Computed values

compound & space group & system & method & remark & result \\
\hline
amorphous InGaZnO$_4$ capped with amorphous SiO$_2$ & - & In atom (bonded to 5 O at 1.98 to 2.42 Å; 4.8 Å from the defect's centre; 0.6 Å into the amorphous SiO2 from the interface) at an O vacancy with added S (charge +6; 2.8 Å into the amorphous InGaZnO4 from the interface) in a stack & HSE06 ΔSCF & atoms' shifts narrowly missed their lab check; one small model of the interface; includes a wider rearrangement of the stack; an unsure alignment; atoms move off their sites; the passivant doesn't stay bonded at the defect; includes this model's interface dipole & core-level In 3d binding-energy shift (relative to the mean line inside the amorphous InGaZnO4 without the defect) 1.37 eV \\
amorphous LaAlO3 & - & one H2 molecule & PBE0-D3(BJ) on r²SCAN+rVV10 geometries & not checked against measurements; a learned potential made the glass; for the intact gas, which may also react with the glass; in some cells the gas reacts beyond the saddle, or a lower site may be missing, or a lower path may be missing, or a structure isn't fully relaxed & barrier to diffusion (highest point of the easiest path through the glass, relative to the lowest site, median over 5 cells) 1.23 eV \\
polar orthorhombic hafnium oxide & Pca2$_1$ & O self-interstitial, total spin moment of 0 μB in the 0 charge state and 1 μB in the -1 charge state & HSE06 & one charge is never the lowest (negative U) & transition level above valence band (0/-1) 2.90 eV; transition level below conduction band (0/-1) 3.19 eV \\
Ru self-diffusion along the coincidence interface of Ru(0001) with Al-terminated α-Al2O3(0001) & - & surface cell ratio 3:1, misorientation 30°, ε1 = -1.6% and ε2 = -1.6% in Al$_2$O$_3$ & RPBE & the same calculation in r2SCAN missed its lab check; an idealized interface; not relaxed in its magnetic state; the cell's two interfaces act on each other across the thin layer & migration barrier of the Ru vacancy (along [2-1-10]) 2.18 eV; migration barrier of the Ru vacancy (along [01-10]) 2.18 eV \\